RaAlInTe$_{4}$ (No. 23), -1.2% uniaxial strain along [100]
functional: HSE06
lattice parameter a: 6.874 angstrom
lattice parameter b: 8.774 angstrom
c: 8.918 angstrom
mass per unit volume: 5.423 g/cc
mean NN distance: 2.812 angstrom
shortest Ra–neighbor distance in the first coordination shell: 3.704 angstrom

FrPbF$_{3}$ (No. 161)
functional: HSE06
lattice parameter a: 6.985 angstrom
c: 16.58 angstrom
mass per unit volume: 6.928 g/cc
mean NN distance: 2.506 angstrom
average distance from Pb to its 6 nearest neighbors: 2.467 angstrom

TiRh5 (Cmmm)
functional: r2SCAN
lattice parameter a: 3.803 angstrom
lattice parameter b: 11.50 angstrom
c: 3.814 angstrom
mass per unit volume: 11.20 g/cc
mean NN distance: 2.682 angstrom
shortest Ti–neighbor distance in the first coordination shell: 2.678 angstrom

Cd$_{4}$ZnS$_{4}$Se (No. 160)
functional: r2SCAN
lattice parameter a: 4.123 angstrom
c: 50.63 angstrom
mass per unit volume: 4.828 g/cc
mean NN distance: 2.492 angstrom